[r2SCAN+rVV10 and r2SCAN] tetragonal In₂Se₃ (I4₁md): longitudinal e_max = 0.15 C/m², maximum d33 over all directions = 5.2 pC/N, largest shear component of the piezoelectric strain tensor = 11.2 pC/N, hydrostatic piezoelectric strain coefficient (magnitude) = 2.0 pC/N, highest longitudinal piezoelectric coefficient g = 80.2 mV m/N, maximum thickness-mode electromechanical coupling coefficient k_t² = 0.9 %
[r2SCAN+U and HSE06] MgMn5O8 (I-4m2): longitudinal e_max = 0.04 C/m², maximum d33 over all directions = 0.3 pC/N, largest shear component of the piezoelectric strain tensor = 0.9 pC/N, hydrostatic piezoelectric strain coefficient (magnitude) = 0.0 pC/N, highest longitudinal piezoelectric coefficient g = 3.4 mV m/N, maximum thickness-mode electromechanical coupling coefficient k_t² = 0.0 %
[DFT-r2SCAN] trigonal Ga₃Sr₃Ge₂SbO₁₄ (P321): longitudinal e_max = 0.38 C/m², maximum d33 over all directions = 4.9 pC/N, largest shear component of the piezoelectric strain tensor = 9.7 pC/N, hydrostatic piezoelectric strain coefficient (magnitude) = 0.0 pC/N, highest longitudinal piezoelectric coefficient g = 48.8 mV m/N, maximum thickness-mode electromechanical coupling coefficient k_t² = 1.0 %
[DFT-r2SCAN] triclinic Ti₂ZrO₆ (P1): longitudinal e_max = 0.74 C/m², maximum d33 over all directions = 3.9 pC/N, largest shear component of the piezoelectric strain tensor = 6.0 pC/N, hydrostatic piezoelectric strain coefficient (magnitude) = 4.0 pC/N, highest longitudinal piezoelectric coefficient g = 10.6 mV m/N, maximum thickness-mode electromechanical coupling coefficient k_t² = 0.4 %
[r2SCAN+rVV10 and r2SCAN] NH4NaPO3F·H2O (Pc): longitudinal e_max = 0.26 C/m², maximum d33 over all directions = 6.0 pC/N, largest shear component of the piezoelectric strain tensor = 10.6 pC/N, hydrostatic piezoelectric strain coefficient (magnitude) = 2.7 pC/N, highest longitudinal piezoelectric coefficient g = 140 mV m/N, maximum thickness-mode electromechanical coupling coefficient k_t² = 2.5 %
[DFT-r2SCAN] Na4MgGe2Se6 (C2): longitudinal e_max = 0.06 C/m², maximum d33 over all directions = 1.7 pC/N, largest shear component of the piezoelectric strain tensor = 3.7 pC/N, hydrostatic piezoelectric strain coefficient (magnitude) = 0.2 pC/N, highest longitudinal piezoelectric coefficient g = 17.0 mV m/N, maximum thickness-mode electromechanical coupling coefficient k_t² = 0.1 %
[DFT-r2SCAN] rhombohedral RbBrO₃ (R3m): longitudinal e_max = 0.60 C/m², maximum d33 over all directions = 24.1 pC/N, largest shear component of the piezoelectric strain tensor = 23.1 pC/N, hydrostatic piezoelectric strain coefficient (magnitude) = 18.6 pC/N, highest longitudinal piezoelectric coefficient g = 390 mV m/N, maximum thickness-mode electromechanical coupling coefficient k_t² = 20.9 %
[r2SCAN+rVV10 and r2SCAN] tetragonal InCuSiSe₄ (I4̄): longitudinal e_max = 0.22 C/m², maximum d33 over all directions = 4.4 pC/N, largest shear component of the piezoelectric strain tensor = 14.5 pC/N, hydrostatic piezoelectric strain coefficient (magnitude) = 0.0 pC/N, highest longitudinal piezoelectric coefficient g = 48.2 mV m/N, maximum thickness-mode electromechanical coupling coefficient k_t² = 0.6 %
[r2SCAN+rVV10 and r2SCAN] orthorhombic ordered GeSe₀.₅S₀.₅ (Pmc2₁): longitudinal e_max = 0.54 C/m², maximum d33 over all directions = 11.9 pC/N, largest shear component of the piezoelectric strain tensor = 10.4 pC/N, hydrostatic piezoelectric strain coefficient (magnitude) = 9.6 pC/N, highest longitudinal piezoelectric coefficient g = 67.6 mV m/N, maximum thickness-mode electromechanical coupling coefficient k_t² = 3.5 %
[r2SCAN and HSE06] hexagonal FeNd₄OS₆ (P6₃mc): longitudinal e_max = 0.53 C/m², maximum d33 over all directions = 9.0 pC/N, largest shear component of the piezoelectric strain tensor = 21.8 pC/N, hydrostatic piezoelectric strain coefficient (magnitude) = 2.9 pC/N, highest longitudinal piezoelectric coefficient g = 49.6 mV m/N, maximum thickness-mode electromechanical coupling coefficient k_t² = 1.4 %
[DFT-r2SCAN] monoclinic Y₁₃Lu₃O₂₄ (C2): longitudinal e_max = 0.04 C/m², maximum d33 over all directions = 0.2 pC/N, largest shear component of the piezoelectric strain tensor = 0.5 pC/N, hydrostatic piezoelectric strain coefficient (magnitude) = 0.1 pC/N, highest longitudinal piezoelectric coefficient g = 2.0 mV m/N, maximum thickness-mode electromechanical coupling coefficient k_t² = 0.0 %
[r2SCAN+U and PBEsol+U] trigonal FeCaTeO₆ (P312): longitudinal e_max = 0.50 C/m², maximum d33 over all directions = 5.0 pC/N, largest shear component of the piezoelectric strain tensor = 10.6 pC/N, hydrostatic piezoelectric strain coefficient (magnitude) = 0.0 pC/N, highest longitudinal piezoelectric coefficient g = 32.7 mV m/N, maximum thickness-mode electromechanical coupling coefficient k_t² = 0.7 %